Calculated properties

At the MS-PBEl level, KN$_3$ (R-3m, no. 166) shows a hole eff. mass (directional harmonic avg.) of 2.679 mₑ.
According to PBEsol, Ba$_2$N$_4$SnZr (I-4, no. 82) has a hole eff. mass (directional harmonic avg.) of 0.952 mₑ, a modulus of rigidity (Hill average) of 26.92 GPa, a Hill-averaged Young's modulus of 72.76 GPa, a C$_{11}$ of 178.3 GPa and a C$_{12}$ of 67.93 GPa.
According to mBJ, In$_2$PSb (Pmn2$_1$, no. 31) (remark: doubtful: the gap is so narrow that the bands may be inverted) has a hole eff. mass (directional harmonic avg.) of 0.088 mₑ.
At the PBEsol level, CGaOY (R-3m, no. 166) shows a hole eff. mass (directional harmonic avg.) of 0.292 mₑ, a modulus of rigidity (Hill average) of 98.00 GPa, a Hill-averaged Young's modulus of 243.4 GPa, a C$_{11}$ of 311.1 GPa and a C$_{12}$ of 77.40 GPa.